Task: estimate the DFT-r2SCAN result for In4NP2As in Pm.
Answer: ρ 5.405 g cm⁻³, average nearest-neighbour interatomic distance 2.378 angstrom, length of lattice vector a 6.612 angstrom, unit cell dimension b 4.029 angstrom, length of lattice vector c 7.038 angstrom and conventional unit cell angle β 90.38 °

Q: What does DFT-r2SCAN give for Ta4GeSi7 in Pmm2?
A: The ρ is 9.349 g cm⁻³, the average nearest-neighbour interatomic distance is 2.677 angstrom, the length of lattice vector a is 3.281 angstrom, the unit cell dimension b is 6.562 angstrom, the length of lattice vector c is 8.192 angstrom and the mean distance d$_{avg}$ of the 10 nearest atoms from the Ta site is 2.702 angstrom.

Q: What does DFT-r2SCAN give for HfTa$_2$Ru$_3$ in P4/mmm, no. 123?
A: The ρ is 14.53 g cm⁻³, the average nearest-neighbour interatomic distance is 2.744 angstrom, the length of lattice vector a is 3.200 angstrom, the length of lattice vector c is 9.416 angstrom and the mean distance d$_{avg}$ of the 8 nearest atoms from the Ta site is 2.736 angstrom.

Q: What does DFT-r2SCAN give for Zn$_2$Hg$_4$Se$_5$Te in P3m1, no. 156?
A: The ρ is 7.152 g cm⁻³, the average nearest-neighbour interatomic distance is 2.594 angstrom, the length of lattice vector a is 4.277 angstrom, the length of lattice vector c is 21.33 angstrom and the mean distance d$_{avg}$ of the 4 nearest atoms from the Zn site is 2.559 angstrom.

Task: estimate the DFT-r2SCAN result for RuPt$_5$ in C2/m, no. 12.
Answer: ρ 19.89 g cm⁻³, average nearest-neighbour interatomic distance 2.729 angstrom, length of lattice vector a 9.162 angstrom, unit cell dimension b 2.757 angstrom, length of lattice vector c 7.870 angstrom and conventional unit cell angle β 115.2 °

Q: What does DFT-HSE06 give for KTlBa$_2$Br$_6$ in R3, no. 146?
A: The ρ is 3.795 g cm⁻³, the average nearest-neighbour interatomic distance is 3.233 angstrom, the length of lattice vector a is 8.345 angstrom, the length of lattice vector c is 21.72 angstrom and the mean distance d$_{avg}$ of the 6 nearest atoms from the Ba site is 3.228 angstrom.

Task: estimate the DFT-r2SCAN result for Rh$_3$In in I4/mmm, no. 139.
Answer: ρ 11.67 g cm⁻³, average nearest-neighbour interatomic distance 2.760 angstrom, length of lattice vector a 3.955 angstrom, length of lattice vector c 7.704 angstrom and mean distance d$_{avg}$ of the 12 nearest atoms from the Rh site 2.773 angstrom

Task: estimate the DFT-r2SCAN result for K$_2$Na$_2$GeO$_4$ in C2/m, no. 12.
Answer: ρ 3.327 g cm⁻³, average nearest-neighbour interatomic distance 2.133 angstrom, length of lattice vector a 12.21 angstrom, unit cell dimension b 3.263 angstrom, length of lattice vector c 8.318 angstrom and conventional unit cell angle β 128.2 °